DFT results

AuAl2 (space group No. 225), interstitial Br atom (Br_i), under 1 bar each of HBr and H2, if no compound forms | RPBE on rescaled r2SCAN geometries (remark: not checked against measurements; the lowest interstitial has a host atom off its site, which may take a high barrier to reach; in the undisturbed crystal it would dissolve less, bind to vacancies much more strongly and perhaps move faster) | log₁₀ solubility of Br (Br/host atomic ratio) at 100 °C -53.9 | log₁₀ solubility of Br (Br/host atomic ratio) at 400 °C -31.7 | log₁₀ solubility of Br (Br/host atomic ratio) at 800 °C -21.4
Pt (space group Fm-3m), Br trapped at a vacancy, vacancies in equilibrium, under 1 bar each of HBr and H2, if no compound forms | RPBE on rescaled r2SCAN geometries (remark: not checked against measurements; run without spin, though r2SCAN would give the crystal moments) | log₁₀ solubility of Br (Br/host atomic ratio) at 100 °C -50.2 | log₁₀ solubility of Br (Br/host atomic ratio) at 400 °C -29.5 | log₁₀ solubility of Br (Br/host atomic ratio) at 800 °C -19.8
Cu (space group Fm-3m), interstitial Br, under 1 bar of Br2, if no compound forms | r²SCAN (remark: not checked against measurements; the small cell strains the interstitial, raising its energy) | log₁₀ solubility of Br (Br/host atomic ratio) at 100 °C -78.3 | log₁₀ solubility of Br (Br/host atomic ratio) at 400 °C -44.9 | log₁₀ solubility of Br (Br/host atomic ratio) at 800 °C -29.2